r2SCAN run on Ga4NAs3 [Amm2], neutral N vacancy, 32-atom cell finished: average outward breathing displacement of the defect's nearest neighbours = 0.260 angstrom, largest host-atom relaxation distance = 0.655 angstrom
r2SCAN run on ScNi2Sb [P6_3/mmc] finished: length of lattice vector a = 4.194 angstrom, cell parameter along the c axis = 8.233 angstrom, calculated density = 7.521 g/cm^3, mean nearest-neighbor separation = 2.590 angstrom, shortest nearest-neighbor distance = 2.535 angstrom
HSE12s run on RbAuS2 [P4/mbm], (101) surface, 14.5 Å film (remark: doubtful: it includes the strain energy of another functional's geometry) finished: surface energy per unit area = 0.53 J m-2
MVS run on BaCuCrAs2(100) surface [I-4m2], 4.1 Å slab finished: vacuum work function = 4.41 eV
BLYP run on Mg2RuH6 [Fm-3m], (111) surface, 15.2 Å film (remark: doubtful: it includes the strain energy of another functional's geometry) finished: surface energy per unit area = 0.25 J m-2
r²SCAN+rVV10 run on NiCuF6(11-20) surface [R-3], 4.9 Å slab finished: E_vac − E_VBM = 9.59 eV
r2SCAN run on MgZnSnO4 [Cm], neutral Sn vacancy (4-fold site), 28-atom cell finished: average outward breathing displacement of the defect's nearest neighbours = 0.192 angstrom, largest host-atom relaxation distance = 0.227 angstrom
PBEsol run on YSc4In3N8 [Pm], P substituting for N (site 5 of 8), 1 in 16 finished: ΔE_sub = 2.33 eV